Simulation summary

MoTl2B2 (space group Imm2) was studied in PET-MAD-S 1.6 (machine-learned potential), where its mean atomic volume equals 17 Å3/atom. ScNiSb (space group F-43m) (on the lattice of YNiSb) was studied in PBEsol (remark: doubtful: the gap is so narrow that the bands may be inverted), where its me* equals 0.86 m_0. Ag2In (space group Cm) (-1.2% biaxial strain in the (001) plane) was studied in PBE, where its mean atomic volume equals 20 Å3/atom. CaCl₂ (calcium chloride) (space group Fm3̄m, #225) (+1% equibiaxial strain in (001)) was studied in AM05 (remark: without LO-TO splitting), where its highest-frequency Γ mode without LO–TO splitting equals 190 cm-1. Within LDA (VWN), MgLa₂O₄ (space group I4/mmm, #139) ((001) biaxial strain, ε∥ = +1.6%, ε⊥ = 0) (remark: doubtful) is found to have a harmonic average of the effective mass of holes over crystal directions of 1.932 m_0. Within PBE, GeSiN₂O (space group Cm, #8) ((001) biaxial strain, ε∥ = -1.5%, ε⊥ = 0) is found to have an elastic strain energy of 5.430 meV per atom and a mean in-plane normal stress in the tension-positive convention of -4.471 GPa. GeSc₂Se₂Te₂ (space group I4̄m2, #119) was studied in LDA, where its E_form equals -1.0 eV per atom. Within PBEsol, ZnWO4 (space group P2/c) (-1.5% uniaxial strain along [100]) is found to have an elastic strain energy of 1.294 meV per atom and a σ_uniaxial (tensile > 0) of -2.304 GPa.